{"formula": "Ti₃Rh₅", "sg": "#55", "xc": "r2SCAN", "spin polarisation of the current, negative for the minority spin [%]": 0.0, "lowest plasma frequency of any direction [eV]": 2.91, "highest plasma frequency of any direction [eV]": 3.26, "resistivity times mean free path [10⁻¹⁶ Ω m²]": 19.0, "resistivity times mean free path, along the best axis [10⁻¹⁶ Ω m²]": 16.5, "resistivity times mean free path, along the worst axis [10⁻¹⁶ Ω m²]": 22.6}
{"formula": "KAg₃O₄", "sg": "#223", "xc": "r2SCAN", "spin polarisation of the current, negative for the minority spin [%]": 0.0, "lowest plasma frequency of any direction [eV]": 2.81, "highest plasma frequency of any direction [eV]": 2.81, "resistivity times mean free path [10⁻¹⁶ Ω m²]": 21.3, "resistivity times mean free path, along the best axis [10⁻¹⁶ Ω m²]": 21.3, "resistivity times mean free path, along the worst axis [10⁻¹⁶ Ω m²]": 21.3}